DFT results

| Compound | Symmetry | Case | Functional | Remark | Electron affinity [eV] |
|---|---|---|---|---|---|
| WAlO4 | C2/m | (110) surface, 14.5 Å film | r2SCAN+rVV10 | - | 4.54 |
| Pb4CdTe5 | - | (100) film, parent-cubic {322} orientation, thickness of about 8 Å, with replacement of the outermost tellurium by selenium | vdW-DF3-opt1 | - | 4.26 |
| BeSnSb2 | - | (110) film, ≈11-Å-thick layer with the outermost Sb substituted by As, indices in the ordered crystal's lattice basis | GGA-PBEsol | - | 4.68 |
| KZnSb | P-6m2 | (11-20) surface, 6.7 Å film | HSE | - | 2.81 |
| In2Al2PAs3 | P3m1 | (11-20) surface, 10.3 Å film | r²SCAN | - | 3.75 |
| RbTlAu2I4 | I222 | (010) facet, thickness t = 12.8 Å | GGA-PBEsol | - | 3.26 |
| RbMgSb | P4/nmm | (100) surface, 17.0 Å film | GGA-PBEsol | - | 2.59 |
| Ti2Pd2GaBi | I-42d | (110) facet, thickness t = 8.6 Å | r²SCAN | - | 4.04 |
| Cd4HgTe5 | Cm | (010) facet, thickness t = 9.2 Å | GGA-PBEsol | - | 3.97 |
| PbSnSSe | R3m | (11-20) surface, 4.2 Å film | MS1 | doubtful: the cells may differ in a second way, such as a distortion that only some of them made, so their differences needn't come from the stated change | 3.26 |
| LiBaBi | P6_3/mmc | (11-20) facet, thickness t = 9.9 Å | mBEEF | - | 2.55 |
| CuP2BiSe6 | R-3 | sheet, 2 ML | DFT-LDA | - | 4.45 |
| Ga3Al2PAs4 | Cm | (010) facet, thickness t = 6.0 Å | r2SCAN+D3(BJ)-ATM | - | 4.87 |
| Sr2SbBr | R-3m | (11-20) surface, 11.9 Å film | HSE12 | - | 2.63 |
| chalcopyrite AgGaS2 | - | (110) facet, thickness t = 16.0 Å | GGA-PBEsol | - | 4.45 |
| Cd3S2Te | P3m1 | (11-20) facet, thickness t = 6.4 Å | r2SCAN+rVV10 | - | 3.89 |